Compound & Case & Theory & Remark & Result \\
\hline
interstitial hydrogen close to the interface of m-HfO2(001) with amorphous SiO2 & m-HfO2 side, d = 4.7 Å from interface 1, q = +1: bonded to 1 O, q = -1: bonded to 3 Hf & HSE06 & one site in one model; the H stays a proton, with its electrons on the stack's own atoms; this method missed its lab check & effective correlation energy U_eff at charge state 0 -2.59 eV \\
substitutional N at the O site in amorphous InGaZnO4 quenched at 270 K/ps & O site with Ga–O = 1.88 Å, In–O = 2.08, 2.36 Å and Zn–O = 2.28 Å before defect formation & r2SCAN & a learned potential made the glass; not checked against measurements, and a related check on crystals missed; a single hole may be bound too weakly; one site in one model; includes a lasting rearrangement of the glass & effective two-electron correlation energy (U_eff) 0.31 eV \\
near-interfacial O_i defect in an a-HfO2/a-InGaZn4O7 stack & 2.8 Å into the amorphous InGaZn4O7 from interface 1, bonded to 1 In + 1 O + 1 Zn at charge +1, bonded to 1 Ga + 3 Zn at charge -2 & HISS & one site in one model; the defect moves or rebonds away from this site; its depth differs with its charge; the same calculation in HSE06 missed its lab check & effective correlation energy U_eff at charge state 0 1.49 eV; effective correlation energy U_eff at charge state -1 -0.48 eV \\
amorphous In-Ga-O (In:Ga = 2:1) containing one interstitial O2 molecule & site: beside a void, form at q = 0: triplet O2, metal bonds: none on either O & r2SCAN & a learned potential made the glass; not checked against measurements, and a related check on crystals missed; one site in one model; in a larger cell the conduction band may take its electrons & effective two-electron correlation energy (U_eff) 0.60 eV \\
oxygen interstitial defect in a-In-Ga-O, In/Ga = 3/1 & peroxo site, q = 0 geometry: d(O–Ga) = 2.07 Å, d(O–In) = 2.25 and 2.61 Å, d(O′–In) = 2.05 and 2.19 Å & r2SCAN & a learned potential made the glass; not checked against measurements, and a related check on crystals missed; a single hole may be bound too weakly; one site in one model & effective two-electron correlation energy (U_eff) -0.18 eV \\
SiO2/4H-SiC(11-20) interface with one nearby C atom replaced by Si & 0.3 Å into the 4H-SiC from interface 2, at a site bonded to 1 O + 3 Si & r2SCAN & one site in one model; includes a wider rearrangement of the stack; its depth differs with its charge; the same calculation in HSE06 missed its lab check & effective correlation energy U_eff at charge state +1 0.29 eV; effective correlation energy U_eff at charge state 0 2.48 eV; effective correlation energy U_eff at charge state -1 -1.05 eV \\
oxygen interstitial defect in a-In-Ga-O, In/Ga = 1/1 & peroxo site, q = 0 geometry: d(O–Ga) = 1.90 Å, d(O–In) = 2.18 and 2.53 Å, d(O′–In) = 2.13 and 2.43 Å & HISS & a learned potential made the glass; not checked against measurements, and a related check on crystals missed; a single hole may be bound too weakly; one site in one model & effective two-electron correlation energy (U_eff) -0.44 eV \\
silicon dangling bond with two O back-bonds and one Si back-bond near the SiO2/Si(110) interface & 1.4 angstroms inside the SiO2 (amorphous) from interface 1 & TASK & one site in one model; the same calculation in HSE06 missed its lab check & effective correlation energy U_eff at charge state 0 1.20 eV \\
an O vacancy near the interface of amorphous SiO2 on amorphous InGaZnO4 & 5.6 Å into the amorphous SiO2 from interface 2, at a site bonded to 2 Si & r2SCAN & one site in one model; not converged with the cell's size; the same calculation in HSE06 missed its lab check & effective correlation energy U_eff at charge state +1 -2.89 eV \\
interstitial H near the Si4O5N2/Si(001) interface & bonded to 2 Si (charge +1) or 1 Si (charge -1), 5.5 Å into Si from interface 1 & TASK & one site in one model; its depth differs with its charge; the same calculation in HSE06 missed its lab check & effective correlation energy U_eff at charge state 0 0.00 eV \\
self-trapped hole center in a-In2O3 (peroxide configuration, q = +2) & on atoms at most a few Å from an O site at the VB maximum, starting In–O bond distances 2.06/2.12/2.35 Å & r2SCAN & a learned potential made the glass; not checked against measurements, and a related check on crystals missed; a single hole may be bound too weakly; one site in one model & effective two-electron correlation energy (U_eff) -0.63 eV \\
O vacancy near the amorphous Al2O3/amorphous In3GaZn2O8 interface & 2.1 Å from interface 2 in a-Al2O3, coordinated by 2 Al & HISS & one site in one model; not converged with the cell's size; a lower structure may be missing; the same calculation in HSE06 missed its lab check & effective correlation energy U_eff at charge state +1 -1.65 eV \\
substitutional N at the O site in amorphous Ga2O3 & in place of an O atom that had three Ga nearest neighbors at 1.82, 1.84 and 1.89 Å & HISS & a learned potential made the glass; not checked against measurements, and a related check on crystals missed; a single hole may be bound too weakly; one site in one model & effective two-electron correlation energy (U_eff) -0.16 eV \\
hole-induced peroxide defect (self-trapped holes, net charge +2) in amorphous In-Ga-Zn oxide of atomic ratio In:Ga:Zn = 1:1:4 & on atoms at most a few Å from an O site at the VB maximum, starting Zn–O bond distances 1.87/1.94/1.96 Å & DD-PBE0 & a learned potential made the glass; not checked against measurements, and a related check on crystals missed; a single hole may be bound too weakly; one site in one model; a lower form of another sort isn't counted & effective two-electron correlation energy (U_eff) -1.26 eV \\
O2_i molecule in a-In-Ga-Zn-O at an In:Ga:Zn atomic ratio of 3:2:1 & at a site next to a void, relaxing in charge state 0 to triplet O2 with one O–In bond of 2.63 Å and the other O not bonded to any metal & HISS & a learned potential made the glass; not checked against measurements, and a related check on crystals missed; one site in one model & effective two-electron correlation energy (U_eff) 1.03 eV \\
an N vacancy near the interface of SiO2 on Si3N4 & 1.1 Å into the amorphous Si3N4 from interface 2, at a site bonded to 3 Si & HISS & one site in one model; the defect moves or rebonds away from this site; the same calculation in HSE06 missed its lab check & effective correlation energy U_eff at charge state 0 0.54 eV \\
an O vacancy near the interface of Al2O3 on Al0.25Ga0.75N(0001) & 0.8 Å into the amorphous Al2O3 from interface 1, the Ga face, (0001), of Al0.25Ga0.75N against Al2O3, at a site bonded to 2 Al + 1 Ga & HSE06 & one site in one model; a nearby site is lower; a lower state of another sort isn't counted; a lower structure may be missing; this method missed its lab check & effective correlation energy U_eff at charge state +1 -0.10 eV \\
N_O in amorphous In-Zn oxide (In:Zn = 5:1) & in place of an O atom that was bonded to two Zn (1.97, 2.01 Å) and two In (2.16, 2.18 Å) & HISS & a learned potential made the glass; not checked against measurements, and a related check on crystals missed; a single hole may be bound too weakly; one site in one model & effective two-electron correlation energy (U_eff) -0.63 eV \\
V_O near the Al2O3/GaN(0001) interface & Ga-face (0001) GaN/amorphous Al2O3 interface 1, 1.1 Å on the a-Al2O3 side, bonded to 2 Al + 1 Ga & r2SCAN & one site in one model; includes a wider rearrangement of the stack; not converged with the cell's size; a lower structure may be missing; the same calculation in HSE06 missed its lab check & effective correlation energy U_eff at charge state +1 -0.10 eV \\